Simulation summary

Ti6In2ON (space group Fm-3m); HSE06 hybrid DFT (remark: doubtful: it includes the strain energy of another functional's geometry); mixing enthalpy with respect to Pm$\bar{3}$m Ti$_3$InN and Pm$\bar{3}$m Ti$_3$InO -11.02 meV per atom